Computed values

According to transition-state theory on r²SCAN+rVV10, the etch step *Hf + *OH + HF(g) → *Hf-F + H2O(g) (HF turning OH into H2O; once the site has reacted with 1 HF) on clean surface of amorphous HfO2 (1.19 nm² cell) (remark: not checked against measurements; one patch of a glass that a learned potential made; the products lie above the transition state) has a log10(k/s⁻¹) from the adsorbed state at 25 °C of 10.4, a log10(k/s⁻¹) from the adsorbed state at 250 °C of 11.3 and a log10(k/s⁻¹) from the adsorbed state at 600 °C of 11.7.
At the transition-state theory on r²SCAN+rVV10 (no better than guessing on published processes) level, the initial uptake of GeCl4 with no inhibitor on bare (100) face of silicon (asymmetric dimers, p(2×2) periodicity) versus noncrystalline SiO2 carrying 4.1 OH groups per square nanometre (precursor at 10 Pa) (remark: this method missed its lab check on sticking probabilities; first steps on ideal surfaces, not a film's selectivity; one patch of a glass that a learned potential made; the reference surface relaxed to a lower form; the slab has a lower form; this approach missed its lab check on selectivity; uptake on SiO2 may be too high; uptake on bare Si may be too low) shows a log10 of the ratio of the uptake rate on bare Si to that on SiO2 at 400 °C of 5.7, a log10 of the ratio of the uptake rate on bare Si to that on SiO2 at 500 °C of 5.1 and a log10 of the ratio of the uptake rate on bare Si to that on SiO2 at 600 °C of 4.7.
According to DD-r²SCAN, a Pt-on-Ga substitution in zinc-blende GaAs (net spin 1 μB at charge 0 and 0 μB at charge -1) (remark: the spin is unsure; a lower electronic state was found; such values missed their lab check) has a classical (Franck-Condon) emission energy for radiative electron capture at charge 0 of 0.45 eV, a vertical optical transition energy for electron ionization at q = -1 of 0.77 eV, a classical (Franck-Condon) emission energy for radiative hole capture at charge -1 of 0.58 eV and a vertical photoionization energy for hole emission from charge state 0 of 0.90 eV.
At the r²SCAN+rVV10 level, polar orthorhombic (Pca21) ZrO2 with Mn on 9.38% of the cation sites and compensating vacancies on 4.69% of the O sites (stress-free, one quasi-random Zr29Mn3O61 cell) (remark: a more distorted form of the stress-free polar phase is lower) shows an average transverse effective charge Z*T of Mn of 2.45 e, an average transverse effective charge Z*T of Zr of 5.32 e and an average transverse effective charge Z*T of O of -2.65 e.
At the HSE06 level, a Ge-on-Be substitution in bromellite (BeO) (neutral) shows a Ge–O interatomic distance (3 closest O neighbours) of 1.92 Å, a Ge–O bond-stretching stiffness for each of the 3 O atoms closest to Ge of 11.8 eV/Å², a separation between germanium and its 4th closest neighboring oxygen atom of 2.28 Å and a Ge–O stretching force constant for the 4th nearest O atom of 2.4 eV/Å².
According to LDA, a pair of identically oriented InSe monolayers undergoing interlayer slip from AbbA BccB to AbbA CaaC stacking (at +2% biaxial strain, sites lettered from the bottom, anions in capitals) (remark: not checked against measurements) has a second-order 2D elastic constant C11 of a single sheet of 51.1 N/m and a second-order 2D elastic constant C12 of a single sheet of 12.4 N/m.
At the GGA-PBEsol level, the P21/c monoclinic phase of ZrO2 with Ti dopants occupying 6.25% of cation sites (clamped to the polar phase's (001) plane at +2% biaxial strain, in its own lowest orientation, one quasi-random Zr30Ti2O64 cell) (remark: not checked against measurements) shows a calculated energy band gap (counting any defect levels) of 3.02 eV.
According to ωB97M-V//ωB97X-D3(BJ), gaseous ScCl3(C2H4) (name: trichloro(ethylene)scandium) has a Cl 3p component of the MO emptied upon vertical ionization of 100 % and a r_rms of the orbital vacated on vertical ionisation of 2.5 Å.